Computed values

crystal; symmetry; case; functional; remark; result; measured
Zn2SSe; P3m1; -; LDA; -; computed minimum vertical band gap 1.433 eV; -
HfO2; P42/nmc; (100) surface, 10.7 Å film; PBE; -; electron affinity χ 1.86 eV; HfO2 (phase not stated): electron affinity = 2.7 eV
MoTiN2; P-3m1; (10-10) surface plane, 7.4 Å film; PBEsol; -; "nearest-neighbor distance averaged over all atoms 2.069 angstrom; slab thickness between the outermost nuclei 6.122 angstrom; shortest interatomic contact 1.985 angstrom"; -
TaNbS4; P-6m2; N substituting for S (next to 3 Ta), 1 in 16; PBE+D3(BJ); -; "a 3.283 angstrom; lattice constant c 11.62 angstrom; ⟨dNN⟩ (dopant site, 3-fold coordination) 2.030 angstrom; change in average atomic volume -0.990 %"; -
Ni4MgO5; R-3m; neutral magnesium-on-nickel antisite (site 2 of 2), 40-atom cell, from the pure elements; PBEsol; doubtful; E_f -4.42 eV; -
InSc2YN4; C2/m; neutral indium vacancy defect, 32-atom cell; optB88-vdW; doubtful: the moment doesn't fit the electron count, so bands are partly filled on this k-mesh; "total spin moment ms of the cell 0.868 μB; largest atomic spin magnetic moment 0.146 μB"; -
NbGaC2; P6_3mc; neutral gallium vacancy defect, 32-atom cell, from the pure elements; SevenNet-l3i5 (machine-learned potential); -; E_f 3.60 eV; -
Ni3Al; Fm-3m; -; LDA; -; N(E) within ~0.4 eV of EF 0.918 states/eV per atom; -
NbTaLiNaO6; R3; neutral sodium vacancy defect, 40-atom cell; LDA; doubtful: the moment doesn't fit the electron count, so bands are partly filled on this k-mesh; "total spin moment ms of the cell 0.824 μB; largest atomic spin magnetic moment 0.068 μB"; -
Ti3CN2; C2/m; (100) surface plane, 13.5 Å film; PBEsol; -; E_surf 3.55 J m-2; -
wurtzite InP; -; (11-20) surface plane, 6.2 Å film; r²SCAN; -; electron affinity χ 4.13 eV; InP (F-43m): electron affinity = 4.4 eV (approximate value)
TiHf4Se10; C2/m; -; PET-MAD-S 1.6+D3(BJ) (machine-learned potential); without LO-TO splitting; ω_max(Γ) 271 cm^-1; -
BN; Cmc21; neutral B interstitial, under +1% of biaxial strain in the (11-20) plane, 32-atom cell; LDA; doubtful: the moment doesn't fit the electron count, so bands are partly filled on this k-mesh; "total spin moment ms of the cell 0.749 μB; largest atomic spin magnetic moment 0.130 μB"; -
CeMn2Ge2; I4/mmm; neutral Ce vacancy, 25-atom cell; PBEsol; -; largest displacement of a host atom 0.065 angstrom; -
orthorhombic PtSi; Pnma; aluminum replacing silicon, 25% Al; PBEsol; -; "a 5.538 angstrom; lattice constant b 3.610 angstrom; lattice constant c 5.990 angstrom; ⟨dNN⟩ (dopant site, 8-fold coordination) 2.618 angstrom; change in average atomic volume 0.514 %"; -
pyrite-type PdSb2; -; (001) surface plane, 12.9 Å film; PBEsol; -; N(E) within ~0.2 eV of EF 0.314 states/eV per atom; -